DFT results

Within HSE06 ΔSCF on r²SCAN+rVV10 geometries, an N atom (bonded to 2 C and Hf; one of 3 alike) of intact adsorbed Hf(NMe2)4 on AlN(10-10), with one F on each top Al and one H on each top N (coverage 1.08 per nm²) (remark: not checked against measurements) is found to have a N 1s core-electron binding energy shift (ΔCEBE) relative to N coordinated by 2 C and one Hf in the free TDMAH molecule of 0.64 eV.